Simulation summary

crystal & theory & transition-state O–H bond length for the bond being broken [Å] & imaginary frequency of the transition state (magnitude, rigid slab) [1/cm] & net QTAIM charge on the adsorbate in the transition state [e] & ZPE correction to the forward barrier [eV] \\
\hline
OH(a) → H(a) + O(a) dissociation step on the Mo(321) facet & rev-vdW-DF2 & 1.29 & 1395 & -0.95 & -0.17 \\